Computed values

[DFT (r2SCAN)] TiPdP in P-62m: nearest neighbours (Pd–P) = 2.36 Å, nearest neighbours (Ti–P) = 2.55 Å